## Sr(OH)Cl·4H2O in P-1
r2SCAN+rVV10 results
formation energy: -1.42 eV per atom

## Sn4Zn4Sr3 in Immm
DFT-r2SCAN results
formation energy: -0.47 eV per atom

## USr2O4 in Pbam
r2SCAN+U results
formation energy: -3.37 eV per atom

## C19H16O in Cc
r2SCAN+rVV10 results
formation energy: -0.04 eV per atom